At the r2SCAN ΔSCF level, S on O's site in monoclinic ZrO2 [P21/c] (charge 0, on the O site with 3 Zr at 2.05 to 2.16 Å, atom: Zr with 6 O at 2.05 to 2.35 Å and 1 S at 2.40 Å, 2.4 Å from the defect) (remark: such values missed their lab check, which had only other elements) shows a Zr 3d BE shift vs. pristine crystal of -0.35 eV, an initial-state term of ΔE_B(Zr 3d) (defective minus perfect crystal) of -0.17 eV and a screening contribution to the Zr 3d binding-energy shift with respect to the pristine crystal of -0.18 eV.
According to HSE06 ΔSCF, a Zr atom (bonded to 6 O at 2.08 to 2.56 Å; 1.7 Å from the defect's centre; 6.3 Å into the orthorhombic Hf0.5Zr0.5O2 from the interface) at an O vacancy (charge -2; 5.7 Å into the orthorhombic Hf0.5Zr0.5O2 from the interface) in a stack of orthorhombic Hf0.5Zr0.5O2(100) slab supported on non-crystalline SiO2 (remark: atoms' shifts narrowly missed their lab check; one small model of the interface; the alloy is an ordered stand-in) has a core-level Zr 3d binding-energy shift (relative to the mean line inside the orthorhombic Hf0.5Zr0.5O2 without the defect) of -2.59 eV.
At the PBEsol ΔSCF on r2SCAN geometries level, C on O's site next to Si on Hf's site in HfZrO4 [Pc] (polar orthorhombic phase, Hf and Zr in alternate (001) planes, charge -2, on the O site with 2 Hf at 2.13 to 2.25 Å and 2 Zr at 2.13 to 2.26 Å, atom: Zr with 6 O at 2.11 to 2.40 Å and 1 C at 2.17 Å, 2.2 Å from the defect) (remark: such values missed their lab check, which had only other elements) shows a Zr 3d BE shift vs. pristine crystal of -1.24 eV.